First-principles data

Within BEEF-vdW, a (110) surface slab of Co₂Pt (thickness ≈ 7 Å, indexed as {100} in the underlying cubic cell) is found to have a calculated band gap of 0.00 eV.
Within HSE06, a (110) surface slab of PbSbO₂I (film thickness ~11 Å, plane indexed on the ordered lattice) is found to have an electron affinity (EA) of 3.20 eV.
Within rev-vdW-DF2, 1T-TiS₂ (space group P3̄m1) is found to have a near-Fermi-level density of states (DOS, window half-width ≈ 0.4 eV) of 0.251 states/eV per atom.
Within r2SCAN+SOC, the YScAuAg (110) surface (space group P4mm) (t_film = 4.9 Å) is found to have a near-Fermi-level density of states (DOS, window half-width ≈ 0.2 eV) of 0.750 states/eV per atom.
Within r2SCAN, VIr₂ (space group I4₁/amd) is found to have a cell length a of 3.786 angstrom, a c-axis length of 23.15 angstrom, a D_calc of 17.43 g/cm3, an average nearest-neighbor distance of 2.665 angstrom and a minimum atomic pair distance r_min of 2.659 angstrom.
Al₄NP₂Sb (space group Pmm2) was studied in r2SCAN-L, where its near-Fermi-level density of states (DOS, window half-width ≈ 0.4 eV) equals 0.087 states/eV per atom.
Within MACE-MPA-0 (machine-learned potential), FeRh₂Co (space group I4̄m2) is found to have a formation enthalpy of 0.02 eV/atom.
Ca₃Ga₂Ge₂ (space group Immm) was studied in MACE-MPA-0 (machine-learned potential), where its lowest optical-branch frequency at the BZ center (negative for an imaginary mode) equals 55.28 cm^-1.